Formula & System & Method & Remark & (+2/+1) charge transition level above the VBM of 4H-SiC [eV] \\
\hline
C vacancy with added 4 H near the interface of SiO2 on the polar faces of 4H-SiC & 3.8 Å inside 4H-SiC from interface 1, SiO2/4H-SiC on the (0001) Si face & HSE06 & one site in one model; a metastable level; this method missed its lab check & 1.49 \\